* bare monoclinic HfO2(-111), C atom (in C3H5O2; bonded to 2 H and 2 C) of reacted EtCOOH (split into C3H5O2 (on Hf) and H (on O)), coverage 0.76 per nm²: PBEsol ΔSCF on r²SCAN+rVV10 geometries (remark: not checked against measurements; other products may be lower) core-level C 1s binding-energy shift (relative to C bonded to 2 H and 2 C in gaseous EtCOOH) -0.97 eV
* HZO (Pc, monoclinic), complex formed by a lanthanum dopant on a hafnium site and a nitrogen dopant on an oxygen site (LaHf–NO), polar orthorhombic phase, Hf and Zr in alternate (001) planes, charge +2, on the O site with 2 Hf at 2.12 to 2.24 Å and 2 Zr at 2.15 to 2.26 Å, atom: N with 2 O at 1.44 to 1.45 Å, 1 Hf at 2.13 Å, 1 Zr at 2.24 Å and 1 La at 2.77 Å, part of the defect: r²SCAN ΔSCF (remark: such values missed their lab check) core-level N 1s binding-energy shift (relative to N on O's site at charge -1) 6.19 eV, initial-state part of the N 1s shift (relative to N on O's site at charge -1) 5.53 eV, final-state (screening) part of the N 1s shift (relative to N on O's site at charge -1) 0.66 eV
* amorphous In-Zn oxide (In:Zn = 2:1), O atom (bonded to 3 In; 3.09 Å from the defect) at interstitial H (charge -1; as H on metal; nearest metals In at 1.8 Å, In at 1.9 Å, Zn at 2.6 Å, In at 3.2 Å and Zn at 3.5 Å): LAK on r²SCAN geometries (remark: such values missed their lab check; a learned potential made the glass; usually not the lowest form at this charge) quadrupole coupling C_Q of ¹⁷O 4.75 MHz
* fluorine atom occupying an interstitial hole at the Σ3 (111)[1-10] symmetric tilt CSL boundary in CsCl-structure IrAl, most stable site, solute coverage of 1 atom per 0.62 nm²: r2SCAN meta-GGA Voronoi volume of the F solute 15.9 Å³